Computed values

crystal; system; method; remark; result
atomic O adsorbed on bare zinc-blende ZnS(110); coverage 0.82 per nm²; ωB97M-V//r2SCAN+rVV10; "the same calculation in r2SCAN+rVV10 missed its lab check; a bond of the surface opens"; "adsorption energy (negative if bound) -2.85 eV; adsorption energy (against half a free O2 molecule) -0.17 eV"
gaseous ScCl3(AsH3)⁻; doublet, anion of: (arsine)trichloroscandium; ωB97X-D3(BJ); -; largest Cl-Sc-Cl angle 127 degrees
La,Nb-codoped polar orthorhombic HfO2 (Pca2₁) with 6.25% La and 6.25% Nb on the cation sites; fully relaxed Hf28La2Nb2O64 supercell, one special quasi-random structure; HSE06 hybrid DFT; not checked against measurements; "Hill bulk modulus 199 GPa; Hill shear modulus 106 GPa"
the gas-phase silylation Si(CH3)3(N(CH3)2) + Si2H6 → CH3N(CH3)Si(CH3)2SiH3 + SiH3CH3; -; transition-state theory with Eckart tunneling on r2SCAN-D4//ωB97X-D3(BJ); not checked against measurements; "log10 of the rate constant in cm³ molecule⁻¹ s⁻¹ (100 °C, high-pressure limit) -61.8; log10 of the rate constant in cm³ molecule⁻¹ s⁻¹ (200 °C, high-pressure limit) -52.1; log10 of the rate constant in cm³ molecule⁻¹ s⁻¹ (300 °C, high-pressure limit) -45.7; log10 of the rate constant in cm³ molecule⁻¹ s⁻¹ (400 °C, high-pressure limit) -41.2"
Σ5 (310)[001] symmetric tilt grain boundary in rock-salt TiN; -; DFT (PBEsol); not checked against measurements; grain boundary energy 2.095 J/m²
amorphous InGaZnO4 with a low mass density of 4.75 g cm⁻³; "O atom (bonded to 2 In and 1 Ga; 3.38 Å from the defect) at an O vacancy holding one H (charge +1; as H on metal; the missing O was bonded to 1 In, 1 Ga and 1 Zn; nearest metals Zn at 1.8 Å, Ga at 2.2 Å, In at 2.2 Å, Ga at 3.2 Å and Zn at 3.7 Å)"; r2SCAN meta-GGA; "such values missed their lab check; a learned potential made the glass"; "quadrupole coupling C_Q of ¹⁷O 4.43 MHz; field-gradient asymmetry η 0.34"
gas-phase reaction Zr(NHtBu)(OMe)3 → Zr(NH2)(OMe)3 + Me2C=CH2; -; ωB97M(2)//PBE0-D3(BJ); not checked against measurements; activation enthalpy at 298 K (one step) 290.3 kJ/mol
gallium(III) nitride (GaN); substitutional As impurity at the Ga site (AsGa), neutral charge state; HSE06 hybrid DFT; -; "on-site force constant of As (softest direction) 17.3 eV/Å²; on-site force constant of As (intermediate direction) 17.3 eV/Å²; on-site force constant of As (stiffest direction) 21.5 eV/Å²"